DFT results

## L11 PtCu, neutral Pt on the Cu site, supercell of 32 atoms
DFT-PBE results
avg. 1NN radial relaxation around the defect (+ outward, − inward): 0.025 Å
max. displacement of host atoms: 0.050 Å

## InGaAl₂O₆ in R3, #146, neutral In on the Al site (site 2 of 2), supercell of 40 atoms
DFT (r2SCAN) results
avg. 1NN radial relaxation around the defect (+ outward, − inward): 0.167 Å
max. displacement of host atoms: 0.232 Å

## rhombohedral GeSe in R3m, neutral Ge vacancy, 32-atom cell
DFT-PBEsol results
avg. 1NN radial relaxation around the defect (+ outward, − inward): 0.021 Å
max. displacement of host atoms: 0.119 Å

## GaAl₂PAs₂ in P3m1, #156, neutral Al vacancy (next to 1 As and 3 P), supercell of 24 atoms
DFT-PBEsol results
avg. 1NN radial relaxation around the defect (+ outward, − inward): -0.172 Å
max. displacement of host atoms: 0.374 Å

## TiSnS₄ in P3̄m1, #164, neutral S vacancy (next to 3 Ti), -1.2% biaxial strain in the (0001) plane, 24-atom supercell
PBE+D3(BJ) results
avg. 1NN radial relaxation around the defect (+ outward, − inward): 0.255 Å
max. displacement of host atoms: 0.259 Å

## Ga₂AlAs₃ in Imm2, #44, neutral Al on the Ga site, supercell of 30 atoms
DFT-PBE results
avg. 1NN radial relaxation around the defect (+ outward, − inward): -0.013 Å
max. displacement of host atoms: 0.013 Å

## Nb₂CSn MAX phase, neutral Nb on the Sn site, supercell of 32 atoms
DFT-PBEsol results
avg. 1NN radial relaxation around the defect (+ outward, − inward): -0.006 Å
max. displacement of host atoms: 0.036 Å

## TaSnSe4 in P-3m1, neutral Se-on-Sn antisite, 24-atom cell
PBE+D3(BJ) results
avg. 1NN radial relaxation around the defect (+ outward, − inward): -0.037 Å
max. displacement of host atoms: 0.041 Å

## LiAuAsCl in Pmmn, neutral As vacancy, 32-atom cell
DFT-PBEsol results
avg. 1NN radial relaxation around the defect (+ outward, − inward): -0.030 Å
max. displacement of host atoms: 0.472 Å

## rock-salt LaAs in Fm-3m, neutral As vacancy, 32-atom cell
DFT-PBE results
avg. 1NN radial relaxation around the defect (+ outward, − inward): 0.090 Å
max. displacement of host atoms: 0.090 Å

## ZrTiCoSi₂ in I4̄m2, #119, neutral Co vacancy, supercell of 25 atoms
DFT-PBEsol results
avg. 1NN radial relaxation around the defect (+ outward, − inward): -0.059 Å
max. displacement of host atoms: 0.213 Å

## GeSi2N4 in Pm, neutral Ge vacancy (site 2 of 2), 28-atom cell
DFT-PBEsol results
avg. 1NN radial relaxation around the defect (+ outward, − inward): -0.002 Å
max. displacement of host atoms: 0.162 Å

## Pb₂HfZrO₆ in R3m, #160, neutral Pb vacancy (site 2 of 2), supercell of 30 atoms
DFT-PBE results
avg. 1NN radial relaxation around the defect (+ outward, − inward): 0.160 Å
max. displacement of host atoms: 0.161 Å

## SnGe₂SeTe₂ in P3m1, #156, neutral Ge vacancy (3-fold site), supercell of 24 atoms
DFT-PBE results
avg. 1NN radial relaxation around the defect (+ outward, − inward): -0.007 Å
max. displacement of host atoms: 0.375 Å

## ordered In₀.₅Ga₀.₅As in P3m1, #156, neutral In on the Ga site, supercell of 36 atoms
DFT-PBEsol results
avg. 1NN radial relaxation around the defect (+ outward, − inward): 0.133 Å
max. displacement of host atoms: 0.133 Å

## Ga₆P₅As in P3m1, #156, neutral Ga vacancy (site 6 of 6), supercell of 36 atoms
DFT-PBEsol results
avg. 1NN radial relaxation around the defect (+ outward, − inward): -0.331 Å
max. displacement of host atoms: 0.369 Å

## Hf2NbTi3C6 in C2/m, neutral C vacancy (next to 2 Hf, 1 Nb and 3 Ti), 24-atom cell
DFT-PBE results
avg. 1NN radial relaxation around the defect (+ outward, − inward): 0.072 Å
max. displacement of host atoms: 0.126 Å

## NaCu₇O₄ in C2/m, #12, neutral O vacancy (3-fold site), supercell of 24 atoms
DFT-PBEsol results
avg. 1NN radial relaxation around the defect (+ outward, − inward): -0.184 Å
max. displacement of host atoms: 0.676 Å

## SrCaCu₂O₄ in I4/mmm, #139, neutral Cu on the Sr site, supercell of 32 atoms
DFT-PBE results
avg. 1NN radial relaxation around the defect (+ outward, − inward): -0.076 Å
max. displacement of host atoms: 0.181 Å

## MoCr₂Ge₆ in C222, #21, neutral Ge vacancy (next to 2 Cr, 5 Ge and 3 Mo), supercell of 36 atoms
DFT-PBE results
avg. 1NN radial relaxation around the defect (+ outward, − inward): -0.090 Å
max. displacement of host atoms: 0.330 Å

## NbW₂MoSi₈ in P2/m, #10, neutral Si vacancy (next to 2 Mo, 5 Si and 3 W), supercell of 24 atoms
DFT (LDA) results
avg. 1NN radial relaxation around the defect (+ outward, − inward): -0.026 Å
max. displacement of host atoms: 0.141 Å

## MgInAlO₄ in Imma, #74, neutral O vacancy (next to 2 Al, 1 In and 1 Mg), supercell of 28 atoms
DFT-PBEsol results
avg. 1NN radial relaxation around the defect (+ outward, − inward): -0.009 Å
max. displacement of host atoms: 0.710 Å

## Hf₃NbS₈ in P2/m, #10, neutral Hf vacancy (site 1 of 3), supercell of 24 atoms
PBE+D3(BJ) results
avg. 1NN radial relaxation around the defect (+ outward, − inward): 0.002 Å
max. displacement of host atoms: 0.214 Å

## ordered ZrS₁.₅Se₀.₅ in P3m1, #156, neutral S vacancy (site 1 of 3), supercell of 24 atoms
PBE+D3(BJ) results
avg. 1NN radial relaxation around the defect (+ outward, − inward): 0.246 Å
max. displacement of host atoms: 0.916 Å